r²SCAN+rVV10 gives one In atom adsorbed on Si(111) with each topmost Si atom capped by a single Cl (remark: may depend on the cell and k-mesh) a shortest adatom–Cl bond length at the global-minimum site of 2.85 Å, an adatom height at the lowest-energy site, relative to the outermost atom of the clean surface of 1.65 Å and an adatom local spin magnetic moment, magnitude, by Hirshfeld analysis at the energetically most favorable site of 0.00 μ_B.